[LAK on r2SCAN geometries] non-crystalline InGaZnO4 formed by cooling at 3 kelvin per picosecond, O atom (bonded to 2 In and 1 Zn; 3.16 Å from the defect) at interstitial H (charge -1; as a hydroxyl; nearest metals Ga at 2.5 Å, Zn at 2.5 Å, In at 2.6 Å, In at 2.6 Å and Zn at 3.3 Å) (remark: such values missed their lab check; a learned potential made the glass; it may ionize in a larger cell; metals trap two of the electrons, and in HSE06 such forms are almost never as stable as charge +1): ¹⁷O quadrupolar coupling constant C_Q = 3.76 MHz